First-principles data

- sapphire (Al₂O₃), interstitial N atom (Nᵢ), charge 0, spin 1/2, about C1 symmetry, nucleus: O with 4 Al at 1.81 to 2.04 Å, 3.3 Å from the atom with the most spin: HSE06 oxygen-17 hyperfine interaction tensor eigenvalue closest to zero -7.97 MHz, oxygen-17 hyperfine interaction tensor eigenvalue with the middle absolute value -8.02 MHz, largest-magnitude principal value of the ¹⁷O hyperfine tensor -22.8 MHz, core contribution to the ¹⁷O Fermi contact term 3.69 MHz
- monoclinic HfO2 (P21/c), interstitial C, charge +1, spin 1/2, about C1 symmetry, nucleus: O with 1 C at 1.42 Å and 3 Hf at 2.17 to 2.38 Å, 1.42 Å from the atom with the most spin: HSE06 oxygen-17 hyperfine interaction tensor eigenvalue closest to zero -1.72 MHz, oxygen-17 hyperfine interaction tensor eigenvalue with the middle absolute value -3.33 MHz, largest-magnitude principal value of the ¹⁷O hyperfine tensor -48.7 MHz, core contribution to the ¹⁷O Fermi contact term 10.6 MHz
- β-Ga2O3 (C2/m), Cu on Ga's site, charge +1, spin 3/2, on the Ga site with 6 O at a mean 2.00 Å, about Cs symmetry, nucleus: O with 2 Ga at 1.93 Å and 1 Cu at 2.03 Å, 2.03 Å from the atom with the most spin: HSE06 oxygen-17 hyperfine interaction tensor eigenvalue closest to zero -4.91 MHz, oxygen-17 hyperfine interaction tensor eigenvalue with the middle absolute value -18.2 MHz, largest-magnitude principal value of the ¹⁷O hyperfine tensor -101 MHz, core contribution to the ¹⁷O Fermi contact term 30.8 MHz
- ZrHfO₄ (Pc, #7), Si atom occupying a Hf lattice site (SiHf), polar orthorhombic phase, Hf and Zr in alternate (001) planes, charge -1, spin 1/2, about C1 symmetry, nucleus: O with 1 Si at 1.70 Å, 1 Hf at 2.11 Å and 1 Zr at 2.26 Å, 1.7 Å from the atom with the most spin: HSE06 oxygen-17 hyperfine interaction tensor eigenvalue closest to zero -44.1 MHz, oxygen-17 hyperfine interaction tensor eigenvalue with the middle absolute value -45.1 MHz, largest-magnitude principal value of the ¹⁷O hyperfine tensor -67.7 MHz, core contribution to the ¹⁷O Fermi contact term 5.10 MHz
- α-quartz SiO2 (P3221), C on Si's site next to P on Si's site, charge 0, spin 1/2, about C1 symmetry, nucleus: O with 2 Si at 1.60 Å, 2.89 Å from the atom with the most spin: HSE06 (remark: this charge is never the stable one) oxygen-17 hyperfine interaction tensor eigenvalue closest to zero -17.8 MHz, oxygen-17 hyperfine interaction tensor eigenvalue with the middle absolute value -17.8 MHz, largest-magnitude principal value of the ¹⁷O hyperfine tensor -26.0 MHz, core contribution to the ¹⁷O Fermi contact term 1.55 MHz
- rutile TiO2 (P42/mnm), W on Ti's site, charge +1, spin 1/2, about D2h symmetry, nucleus: O with 3 Ti at 1.94 to 1.97 Å, 4.62 Å from the atom with the most spin, mean of 4 alike: HSE06 oxygen-17 hyperfine interaction tensor eigenvalue closest to zero 0.00 MHz, oxygen-17 hyperfine interaction tensor eigenvalue with the middle absolute value -0.13 MHz, largest-magnitude principal value of the ¹⁷O hyperfine tensor -1.34 MHz, core contribution to the ¹⁷O Fermi contact term 0.04 MHz
- B1 MgO, Mg-site vacancy (VMg), charge +1, spin 3/2, about C2v symmetry, nucleus: O with 6 Mg at 2.07 to 2.15 Å, 2.95 Å from the atom with the most spin, mean of 4 alike: HSE06 (remark: HSE06, which gave the structure, may spread the hole too far) oxygen-17 hyperfine interaction tensor eigenvalue closest to zero 1.06 MHz, oxygen-17 hyperfine interaction tensor eigenvalue with the middle absolute value 1.08 MHz, largest-magnitude principal value of the ¹⁷O hyperfine tensor -3.79 MHz, core contribution to the ¹⁷O Fermi contact term 1.28 MHz
- hafnon (HfSiO₄), O-site vacancy (VO), charge +1, spin 1/2, about Cs symmetry, nucleus: O with 1 Si at 1.66 Å and 2 Hf at 2.14 to 2.26 Å, 3.88 Å from the atom with the most spin: HSE06 (remark: this charge is never the stable one) oxygen-17 hyperfine interaction tensor eigenvalue closest to zero -6.74 MHz, oxygen-17 hyperfine interaction tensor eigenvalue with the middle absolute value -6.78 MHz, largest-magnitude principal value of the ¹⁷O hyperfine tensor -11.5 MHz, core contribution to the ¹⁷O Fermi contact term 0.83 MHz
- m-ZrO₂, vacancy-vacancy pair (VO–VZr), charge -3, spin 1/2, on the O site with 3 Zr at a mean 2.09 Å, about C1 symmetry, nucleus: O with 4 Zr at 2.16 to 2.28 Å, 2.25 Å from the atom with the most spin: HSE06 oxygen-17 hyperfine interaction tensor eigenvalue closest to zero -6.61 MHz, oxygen-17 hyperfine interaction tensor eigenvalue with the middle absolute value -6.64 MHz, largest-magnitude principal value of the ¹⁷O hyperfine tensor -11.6 MHz, core contribution to the ¹⁷O Fermi contact term 0.90 MHz
- ZnGaInO₄ (P2/m, #10), N atom occupying an O lattice site (NO), Ga and Zn ordered in rows, charge +1, spin 1, on the O site with 2 Ga and 2 Zn at a mean 1.99 Å, about Cs symmetry, nucleus: O with 2 Ga at 1.88 to 1.94 Å and 1 Zn at 2.05 Å, 2.83 Å from the atom with the most spin, mean of 2 alike: HSE06 (remark: this charge is never the stable one) oxygen-17 hyperfine interaction tensor eigenvalue closest to zero -1.09 MHz, oxygen-17 hyperfine interaction tensor eigenvalue with the middle absolute value -1.91 MHz, largest-magnitude principal value of the ¹⁷O hyperfine tensor -16.1 MHz, core contribution to the ¹⁷O Fermi contact term 4.27 MHz
- bixbyite In₂O₃, Si-O pair (Si_In–Oᵢ), charge 0, spin 1/2, on the In site with 6 O at a mean 2.19 Å, about C1 symmetry, nucleus: O with 1 Si at 1.62 Å and 1 In at 2.47 Å, part of the defect, 2.09 Å from the atom with the most spin: HSE06 (remark: this charge is never the stable one) oxygen-17 hyperfine interaction tensor eigenvalue closest to zero -87.3 MHz, oxygen-17 hyperfine interaction tensor eigenvalue with the middle absolute value -88.1 MHz, largest-magnitude principal value of the ¹⁷O hyperfine tensor -226 MHz, core contribution to the ¹⁷O Fermi contact term 38.1 MHz
- wurtzite ZnO, In-vacancy pair (InZn–VZn), charge 0, spin 1/2, about C1 symmetry, nucleus: O with 4 Zn at 1.96 to 1.98 Å, 3.0 Å from the atom with the most spin: HSE06 oxygen-17 hyperfine interaction tensor eigenvalue closest to zero 1.45 MHz, oxygen-17 hyperfine interaction tensor eigenvalue with the middle absolute value 1.51 MHz, largest-magnitude principal value of the ¹⁷O hyperfine tensor -16.0 MHz, core contribution to the ¹⁷O Fermi contact term 4.85 MHz
- alpha-quartz GeO2 (P3121), interstitial H, charge 0, spin 1/2, about C1 symmetry, nucleus: O with 2 Ge at 1.73 to 1.79 Å, 1.79 Å from the atom with the most spin: HSE06 (remark: this charge is never the stable one) oxygen-17 hyperfine interaction tensor eigenvalue closest to zero -114 MHz, oxygen-17 hyperfine interaction tensor eigenvalue with the middle absolute value -115 MHz, largest-magnitude principal value of the ¹⁷O hyperfine tensor -135 MHz, core contribution to the ¹⁷O Fermi contact term 2.55 MHz